DFT results

Hf2ZrCr2N5 (R-3m, No. 166) / PBEsol+DMFT / largest lasting moment of a d shell in the paramagnet: 2.721 μB / largest instantaneous moment of a d shell: 2.992 μB
Mn2Pd7Sn3 (I4/mmm, No. 139), Mn_Sn^{0} (8-fold site), periodic cell with 24 atoms / r²SCAN+rVV10 / density of states within about 0.4 eV of the Fermi level: 0.413 states/eV per atom / spin polarisation near the Fermi level: -9.00 % / net spin moment of the cell: 22.28 μB / largest spin moment on one atom: 4.317 μB